We ran r2SCAN on AlNbO<sub>6</sub>Pb<sub>2</sub> (I4/m, tetragonal) (remark: doubtful) and found that its electron band mass is 0.67 m₀.
When Hf<sub>2</sub>S<sub>5</sub>Sn<sub>2</sub>Te<sub>3</sub> (P1, triclinic) is calculated with HSE06+D3(BJ), the calculated band-gap energy is 0.21 eV.
We ran r2SCAN on O<sub>8</sub>ScV<sub>2</sub>Y (I-4, tetragonal) (biaxial ε<sub>∥</sub> = -1.5%, (001) plane) and found that its unit-cell edge length a is 4.867 angstrom, its c-axis length is 11.08 angstrom, its ρ is 4.603 g/cm3, its average nearest-neighbor distance is 1.805 angstrom, its shortest Sc nearest-neighbour distance is 2.191 angstrom and its maximum first-shell bond length around scandium is 2.302 angstrom.
We ran PBEsol on Rh<sub>3</sub>SnSr<sub>2</sub> (R-3m, rhombohedral) and found that its room-temperature resistivity is 33.6 μΩ cm.
When HfIrYZn (F-43m, cubic) is calculated with PBEsol+SOC, the DOS near E<sub>F</sub> (about ±0.2 eV) is 0.580 states/eV per atom and the ⟨v<sub>F</sub>⟩ is 3.322 10⁵ m/s.
We ran r2SCAN on KRb3Cl4F4 (Amm2) (+1.8% shear strain between [001] and [100]) (remark: without LO-TO splitting) and found that its highest optical phonon frequency at Γ is 428 cm-1.
When Cd<sub>2</sub>F<sub>6</sub>Zn (P-3m1, trigonal) is calculated with PET-MAD-S 1.6 (machine-learned potential), the bulk modulus K is 117 GPa.
We ran PET-OMAD-S+D3(BJ) (machine-learned potential) on ScAs3S6 (R3m) and found that its second-order elastic constant C<sub>44</sub> is 30.14 GPa and its Poisson's ratio (Voigt–Reuss–Hill average) is 0.244.